Calculated properties

DFT (r2SCAN) predicts that F trapped at a vacancy of Al in TiAlN2 (I41/amd) (F next to 1 Al and 2 Ti and 4 N, one Ti atom moved from its own site to a site of Al) has a minimum F-Al distance of 2.01 Å, a minimum F-Ti distance of 2.06 Å, a minimum F-N distance of 2.09 Å and a d(F–V_Ti) with the vacancy at the nearest ideal Ti site of 0.94 Å.